DFT results

[r²SCAN+rVV10] (1̄11) surface of monoclinic ZrO₂, bare at first, then loaded with 6.8 HBr per nm², 1.33 nm² cell (remark: a rebuilt layer, which a real surface needn't reach; from a provisional projection): mean ICOHP of the intact back bonds to Zr before the modification (surface O bonded to 1 H of the added atoms) = -3.96 eV, mean ICOHP of the intact back bonds to Zr after the modification (surface O bonded to 1 H of the added atoms) = -3.05 eV